Simulation summary

When a Li substitutional on Ag (13-fold site) in hexagonal Pd2Ag7 intermetallic (P-62m, no. 189) (1 in 21) is calculated with PET-OMAD-S (machine-learned potential), the substitution energy is -0.6 eV.